We ran PBEsol on Cu2SnS2Te (Imm2) and found that its formation energy per atom is -0.3 eV per atom.

When C2Mn2Y (I4/mmm) (NM calculation) is calculated with r2SCAN, the density of states within about 0.4 eV of the Fermi energy is 0.829 states/eV per atom and the energy referenced to the solution from a ferromagnetic initial guess is 213.1 meV per Mn atom.

When LaMnSn2Ti (I-4m2) is calculated with PBEsol (remark: doubtful), the density of states within about 0.2 eV of the Fermi energy is 0.805 states/eV per atom, the spin polarization P close to the Fermi level is -26.61 % and the largest single-site spin moment (m_max) is 3.009 μB.

We ran PBEsol on Ge4Mg4SSe4Te3 (P1) and found that its hole effective mass (harmonic mean over directions) is 0.787 m_0.

We ran HISS on CoPtFe6 (P-6m2) (remark: not the ground state) and found that its theoretical band-gap energy is 0.0 eV.

When PdNi6Si4 (P3m1) is calculated with MACE-MPA-0 (machine-learned potential), the lowest zone-center optical phonon frequency (negative if imaginary) is 47.88 cm-1.

We ran MGGAC on Ba2MgO6U (Fm-3m) (+3% (111) biaxial strain, out-of-plane dimension fixed) and found that its theoretical band-gap energy is 2.0 eV.

When Br2GeH2 (C2/m) (lattice fixed to that of GeH2Cl2) is calculated with r2SCANh+SOC, the theoretical min. direct gap is 3.428 eV.